Within HSE06, Ni2CuAl2 (11-20) [P3m1] (5.9-Å-thick slab) (remark: doubtful: it includes the strain energy of another functional's geometry) is found to have a surface energy of 1.60 J/m2. FeCo2 (001) [C2/m] (4.0-Å-thick slab) was studied in PBEsol+SOC, where its surface energy equals 2.57 J/m2. Within PBEsol, Zr8C3N2 (110) [C2/m] (11.1-Å-thick slab) is found to have a surface energy of 2.25 J/m2. Within r2SCAN, Mg2Pd4Sn3 (110) [C2/m] (7.8-Å-thick slab) is found to have a surface energy of 0.96 J/m2. Within r2SCAN+rVV10, ordered Hf0.5Ti1.5Pd (110) [P4mm] (6.6-Å-thick slab) is found to have a surface energy of 2.33 J/m2. YB2C (100) [Pbam] (10.0-Å-thick slab) was studied in PBEsol, where its surface energy equals 2.60 J/m2. SrPtCuAl5 (010) [Imm2] (18.2-Å-thick slab) was studied in r2SCAN+D3(BJ)-ATM+SOC (remark: doubtful: it includes the strain energy of another functional's geometry), where its surface energy equals 1.48 J/m2. Mg3MnO4 (100) [I4/mmm] (10.6-Å-thick slab) was studied in r2SCAN (remark: not the ground state), where its surface energy equals 0.95 J/m2. Ru3Ir (11-20) [P-6m2] (8.1-Å-thick slab) was studied in HSE06 (remark: doubtful: it includes the strain energy of another functional's geometry), where its surface energy equals 3.80 J/m2. Within LDA, the (111) surface plane of TaH2 (tantalum dihydride) [Fm-3m] (15.6-Å-thick slab) is found to have a surface energy of 1.38 J/m2. Within PBEsol, ScZrP2 (110) [P4/mmm] (7.9-Å-thick slab) is found to have a surface energy of 0.87 J/m2. ScRuNiZn (110) [F-43m] (8.6-Å-thick slab) was studied in PBEsol, where its surface energy equals 1.70 J/m2. Within optPBE-vdW, the (110) surface of UTi2O6 [C2/m] (13.7 Å film) (remark: doubtful: it includes the strain energy of another functional's geometry) is found to have a surface energy of 0.89 J/m2. MgIrGe (100) [P4/nmm] (8.2-Å-thick slab) was studied in PET-OMat-S (machine-learned potential), where its surface energy equals 1.24 J/m2. Within MS-B86bl, the (11-20) surface of VTi3C3N [R3m] (6.0 Å film) (remark: doubtful: it includes the strain energy of another functional's geometry) is found to have a surface energy of 3.34 J/m2. The (101) surface of Sc5CoAg4 [P4/mmm] (9.6 Å film) was studied in PBEsol, where its surface energy equals 1.47 J/m2. Mg4Ag3Sn (11-20) [R-3m] (9.5-Å-thick slab) was studied in HSE06 (remark: doubtful: it includes the strain energy of another functional's geometry), where its surface energy equals 0.68 J/m2. anti-CdCl2-type cesium monoxide (11-20) (6.2-Å-thick slab) was studied in PBEsol, where its surface energy equals 0.23 J/m2. Within SCAN+rVV10, the (100) surface of HfZrSn2S8 [I-4m2] (8.3 Å film) (remark: doubtful: it includes the strain energy of another functional's geometry) is found to have a surface energy of 0.42 J/m2. Within r2SCAN, YSc4 (110) [I4/mmm] (9.3-Å-thick slab) is found to have a surface energy of 1.14 J/m2. Within PBEsol, the (110) surface of LiAlSe2 [I-42d] (8.3 Å film) is found to have a surface energy of 0.53 J/m2. Ti2Ni3Cu3 (10-10) [R32] (3.9-Å-thick slab) was studied in PBEsol, where its surface energy equals 2.20 J/m2. BaPt2InSn (010) [P2_1/m] (4.7-Å-thick slab) was studied in SevenNet-0 (machine-learned potential), where its surface energy equals 0.47 J/m2. Within r2SCAN+D3(BJ)-ATM, KAs2 (110) [C2/m] (13.7-Å-thick slab) (remark: doubtful: it includes the strain energy of another functional's geometry) is found to have a surface energy of 0.56 J/m2.